Computed values

compound & space group & case & functional & remark & E$_{rel}$ (reference: R$\bar{3}$m ordering, 25% unlike pairs) [meV/atom] \\
\hline
PtSSe & R3m, no. 160 & R3m order with 12% unlike pairs & PET-OMat-S (machine-learned potential) & doubtful: it includes the strain energy of another functional's geometry & -3.359 \\